Computed values

LDA predicts that ordered AlSe$_{0.5}$S$_{0.5}$ (space group #156) (ε$_{biax}$ = -0.8% in the (0001) plane) has a theoretical smallest direct gap of 2.294 eV. HSE06 predicts that Mg2ZnO3 (space group P63mc) has a theoretical smallest direct gap of 3.834 eV. mBJ predicts that Ga2AlAs3 (space group P63mc) has a theoretical smallest direct gap of 1.702 eV. GW (G0W0 from PBE) gives La2SSe2 (space group P-6m2) (-2.4% biaxial strain in the (10-10) plane) a theoretical smallest direct gap of 2.463 eV.